At the ωB97M-V//r²SCAN+rVV10 level, the reaction Zn* + 2 F* + 2 Hacnac(g) → Zn vacancy + Zn(acnac)2(g) + 2 HF(g) (acnac = 4-iminopent-2-en-2-olate) at a top Zn atom (originally bonded to 4 F and 1 O) on fluorinated wurtzite ZnO(10-10), with 11.9 F per nm² (1.34 nm² cell) (remark: r2SCAN+rVV10 missed its lab check on which materials etch; the surface is metastable, as it has a lower form) shows an overall energy of reaction per atom etched of 1.71 eV.
At the ωB97X-D3(BJ) level, the MoF5 + N2H4 → Mo(NH2NH)F4 + HF protolysis transition state in the gas phase (reaction path with spin multiplicity 2) shows a length of the breaking Mo–F bond of 2.21 angstrom, a Mayer bond index of the breaking Mo···F bond of 0.41, a length of the breaking H–N bond of 1.31 angstrom, a Mayer bond index of the breaking H···N bond of 0.39, a Mo-N distance (forming bond) of 2.10 angstrom and a Mayer bond index for the forming Mo-N bond of 1.24.
At the PBEsol on HSE06 geometries level, the Al_{Ga}–Cd_{Ga} center in GaN (gallium nitride) (charge 0, spin 1/2, about Cs symmetry, nucleus: Cd with 4 N at 2.14 to 2.26 Å, part of the defect, 2.26 Å from the atom with the most spin) shows a local spin population from Voronoi analysis of 0.034 electrons.
At the HSE06 ΔSCF on r²SCAN+rVV10 geometries level, a surface O atom (bonded to 2 H and Ti; donating 2 H bonds to Cl; 0.4 Å above the adsorbate-free surface's top heavy atom) beside intact adsorbed TiCl4 on hydroxylated anatase TiO2(001), with 4.7 terminal OH per nm² (coverage 0.78 per nm²) (remark: its lab check passed, but had no case like this; the real surface's full reconstruction is left out; a bond of the surface opens) shows a BE(O 1s) relative to E_vac of the surface prior to adsorption (single-line experimental calibration) of 539.96 eV and a binding energy offset of the oxygen 1s photoemission peak from the substrate's own peak of 4.20 eV.
At the PBEsol on HSE06 geometries level, Al on C's site next to a vacancy of C in C (space group Fd-3m) (charge 0, spin 1/2, about Cs symmetry, nucleus: Al with 6 C at 1.98 to 2.06 Å, part of the defect, 2.06 Å from the atom with the most spin) (remark: the isotropic part lacks core polarization) shows an isotropic ²⁷Al HFCC of -35.0 MHz and a b(²⁷Al) = (A∥ − A_iso)/2 of 1.14 MHz.
At the r²SCAN on HSE06 geometries level, the Si_{Hf}–Ti_{Hf} center in m-hafnium oxide (charge +1, spin 1/2, about C1 symmetry, nucleus: Hf with 7 O at 2.05 to 2.23 Å, 3.71 Å from the atom with the most spin) (remark: a lower, rearranged state exists) shows a local spin population from Voronoi analysis of -0.004 electrons.
According to HSE06, the Ag_{Zn}–H_{i} center in zinc-blende ZnS (space group F-43m, no. 216) (most stable configuration of each charge state) (remark: the pair may not be bound; not checked against measurements) has a thermodynamic transition level ε(0/-2) relative to the valence band maximum at a hydrostatic volumetric strain of -1.5% of 3.034 eV, a thermodynamic transition level ε(0/-2) relative to the valence band maximum at a hydrostatic volumetric strain of +1.5% of 3.054 eV, a (0/-2) transition level above the valence band maximum under -2% biaxial (001) in-plane strain, for the lowest-energy orientation of 2.979 eV, a (0/-2) transition level above the valence band maximum under +2% biaxial (001) in-plane strain, for the lowest-energy orientation of 2.963 eV, a CTL (0/-2) from the valence band edge at -1% strain, [110] uniaxial loading, most favourable orientation of 2.996 eV and a CTL (0/-2) from the valence band edge at +1% strain, [110] uniaxial loading, most favourable orientation of 3.018 eV.
According to harmonic transition-state theory on r²SCAN+rVV10//rev-vdW-DF2, the reaction Cu(hfac)(cod)* → Cu(hfac)* + cod* on Al-terminated θ-CuAl2(001) precovered with 15.9 Al per nm² (1.83 nm² cell, cod: 1,5-cyclooctadiene, hfac: hexafluoroacetylacetonate) (remark: the same calculation in rev-vdW-DF2 missed its lab check on clean surfaces' barriers; the surface itself rearranges; the saddle has no imaginary mode on a rigid slab; may be too fast, as any rise to the separated fragments isn't counted) has a log10 of the forward rate constant in s⁻¹ at 200 °C of 7.0, a log10 of the forward rate constant in s⁻¹ at 300 °C of 8.1 and a log10 of the forward rate constant in s⁻¹ at 400 °C of 8.8.
According to DD-PBE0 on HSE06 geometries, the B_{N}–Mg_{B} center in h-boron nitride (at the measured lattice, charge +2, spin 1/2, about Cs symmetry, nucleus: Mg with 3 N at 2.15 to 2.18 Å and 1 B at 2.28 Å, part of the defect, 2.28 Å from the atom with the most spin) (remark: the isotropic part lacks core polarization) has a ²⁵Mg isotropic hyperfine coupling constant of -24.7 MHz and a ²⁵Mg axial hyperfine parameter b (A∥ = a + 2b) of -0.57 MHz.
At the r²SCAN level, a Si dangling bond (backed by two Si and one Ge, a model of the Pb1 centre) with added S near the interface of SiO2 on fully strained Si0.75Ge0.25(001) (a∥ = a_Si) (1.0 angstroms inside the Si0.75Ge0.25 from interface 1) (remark: one site in one model; shallow levels aren't counted; a lower structure may be missing; the passivant also bonds to other atoms; its rebonding leaves an atom further out short of a bond; its depth differs with its charge) shows an equilibrium charge state with EF = E_VBM of Si0.75Ge0.25 of 0.00 e and a stable charge state at the CBM of Si0.75Ge0.25 of -1 e.
At the CCSD(T)//ωB97X-D3(BJ) level, the gas-phase dissociative electron attachment e⁻ + Bi(NMe2)3 → Bi(NMe2)2 + NMe2⁻ (remark: not checked against measurements) shows a thermodynamic threshold (T = 0 K) of 1.49 eV.
At the PBEsol ΔSCF on r²SCAN+rVV10 geometries level, an N atom (bonded to 2 C and Si, and to Al of the surface) of intact adsorbed SiH3(NiPr2) on bare AlN(10-10) (coverage 1.08 per nm²) (remark: its lab check passed, but had no case like this; at best metastable, as a reacted form is lower) shows a BE(N 1s) relative to E_vac of the surface prior to adsorption (single-line experimental calibration) of 404.90 eV and a binding energy offset of the nitrogen 1s photoemission peak from the substrate's own peak of 3.55 eV.